First-principles data

Q: What does rev-vdW-DF2 give for a neutral W vacancy in hP12-WB2 in P63/mmc (48-atom cell, B-rich) (remark: doubtful: it includes the strain energy of another functional's geometry)?
A: The defect formation enthalpy ΔHf is 1.08 eV.

Task: estimate the r2SCAN result for the (101) surface of La2Ni2In in P4/mbm (3.5 Å film) (remark: doubtful: it includes the strain energy of another functional's geometry).
Answer: γ_surf 1.05 J/m2

Task: estimate the MACE-MPA-0 (machine-learned potential) result for Ga3Sc2AlP3N3 in Cm.
Answer: aggregate shear-wave velocity VS 2.989 km s⁻¹ and ΘD (elastic) 394.0 K

Task: estimate the PBEsol result for the (110) surface of tetragonal MnCo3 in P4/mmm (7.9 Å film).
Answer: workfunction 4.93 eV

Q: What does PBEsol give for a neutral C vacancy in Ti3C2Si in P63/mmc (48-atom cell, from the pure elements)?
A: The defect formation enthalpy ΔHf is 2.33 eV.

Task: estimate the PET-OMat-S (machine-learned potential) result for the (11-20) surface of rhombohedral Ga5PAs2Sb2 in R3m (6.2 Å film).
Answer: γ_surf 0.49 J/m2

Q: What does PBEsol give for orthorhombic HfSiO4 (hafnium orthosilicate) in Cmmm?
A: The lattice parameter along the a axis is 6.329 angstrom, the lattice constant b is 6.501 angstrom and the length of lattice vector c is 2.945 angstrom.

Q: What does PBEsol give for orthorhombic Na3LiCr2O8 in Amm2?
A: The density ρ is 2.770 g/cm³, the average nearest-neighbour interatomic distance is 1.818 angstrom, the lattice parameter along the a axis is 6.828 angstrom, the lattice constant b is 5.940 angstrom, the length of lattice vector c is 9.102 angstrom and the mean bond length at the Na site for 4-fold coordination is 2.344 angstrom.

Q: What does r2SCAN+rVV10 give for rhombohedral GeSb2S2Te2 in R3m?
A: The mh* (harmonic average over directions) is 0.374 m₀.

Experimentally, Si3N4 (amorphous) has an electron affinity of 2 eV.
Q: What does WC give for the (0001) surface of beta-Si3N4 in P63/m (4.4 Å film)?
A: The E_vac − E_CBM is 4.77 eV.

In the lab, Sb2Se3 (Pnma) shows an electron affinity of 4.15 eV.
Task: estimate the r2SCAN+D3(BJ) result for a 2D sheet of rhombohedral antimony triselenide (1 layer).
Answer: E_vac − E_CBM 4.78 eV

Task: estimate the PBEsol result for the (010) surface of Mg4Se3Te in Cm (6.4 Å film).
Answer: average nearest-neighbour interatomic distance 2.546 angstrom, separation of the film's two opposite outermost atomic planes 4.895 angstrom and shortest interatomic contact 2.493 angstrom

Q: What does SevenNet-0 (machine-learned potential) give for orthorhombic Ba4ZrSnTi2O12 in Pmm2?
A: The incompressibility is 120 GPa.

Q: What does HSE06@PBE give for the (001) surface of scheelite-type calcium tungsten oxide (5.8 Å film)?
A: The calculated direct gap Eg,dir is 6.115 eV.

Task: estimate the r2SCAN+rVV10 result for a (11-20)-oriented slab of GaP (gallium(III) phosphide) (about 8 Å thick).
Answer: ionization potential 5.81 eV

Q: What does PBE give for SnGe3 in I-42d?
A: The volume per atom is 21.9 Å^3/atom.

Task: estimate the SevenNet-l3i5 (machine-learned potential) result for the (001) surface of alpha-Bi2Pd in C2/m (22.4 Å film).
Answer: γ_surf 0.27 J/m2

Q: What does r2SCAN+D3(BJ) give for the (110) surface of zinc-blende aluminium phosphide in F-43m (7.7 Å film)?
A: The E_vac − E_CBM is 4.35 eV.

Q: What does r2SCAN give for anti-NiAs-type niobium mononitride?
A: The DOS near EF (about ±0.4 eV) is 0.185 states/eV per atom.

Q: What does PBEsol give for TaGe2 in P3212?
A: The lattice parameter along the a axis is 4.942 angstrom and the length of lattice vector c is 6.730 angstrom.

Task: estimate the LDA result for the (001) surface of tetragonal SeS (selenium monosulfide) in P4/mmm (11.0 Å film).
Answer: DOS near EF (about ±0.2 eV) 0.435 states/eV per atom

Q: What does PET-MAD-S 1.6 (machine-learned potential) give for tetragonal Hf3C2N in I4/mmm?
A: The volume per atom is 12.2 Å^3/atom.

Task: estimate the MACE-MPA-0+D3(BJ) (machine-learned potential) result for a 2D sheet of Hf2SnSO5.
Answer: ΔE_mix vs. isostructural 2D Hf2SnS6 and 2D Hf2SnO6 78.09 meV per atom

Task: estimate the PBEsol result for the (10-10) surface of L11 CoPt in R-3m (4.6 Å film).
Answer: average nearest-neighbour interatomic distance 2.444 angstrom, separation of the film's two opposite outermost atomic planes 3.410 angstrom and shortest interatomic contact 2.388 angstrom

Task: estimate the HSE06 result for the neutral point defect v_O (2-fold site) in tetragonal PbVO3 (30-atom cell).
Answer: total spin moment per cell 6 μ_B and maximum local spin moment 1.036 μ_B

Task: estimate the PBE result for the point defect N_O in t-hafnia (under +1% of biaxial strain in the (001) plane, 6.25% N).
Answer: lattice parameter along the a axis 3.639 angstrom, length of lattice vector c 5.181 angstrom, avg. dopant–NN distance (2 neighbors) 2.090 angstrom and relative change in volume per atom -0.395 %

Q: What does HSE06@PBE give for a 2D sheet of 2H-tungsten telluride in P63/mmc (2 layers)?
A: The calculated direct gap Eg,dir is 1.614 eV.

Q: What does PBE+D3(BJ) give for the point defect Hg_In (site 3 of 4) in trigonal ordered InSe0.75S0.25 in P3m1 (1 in 16) (remark: doubtful)?
A: The substitutional energy is 1.14 eV.

Task: estimate the PBE0@PBE result for the (010) surface of wurtzite-derived magnesium germanium nitride (13.3 Å film).
Answer: ionization potential 6.78 eV

Task: estimate the PBEsol result for the neutral point defect V_F (site 2 of 3) in rhombohedral ordered Na0.6K0.4F in R-3m (30-atom cell, from the pure elements).
Answer: defect formation enthalpy ΔHf 6.40 eV

Q: What does PBE give for the (11-20) surface of hexagonal CoAg in P-6m2 (6.7 Å film) (remark: doubtful: it includes the strain energy of another functional's geometry)?
A: The γ_surf is 1.14 J/m2.

Experiment gives bulk HfS2 (P-3m1) a band gap of 2.0 eV (indirect).
Q: What does HSE06@PBE give for a sheet of 1T-HfS2 in P-3m1 (3 layers)?
A: The calculated electronic band gap is 2.01 eV.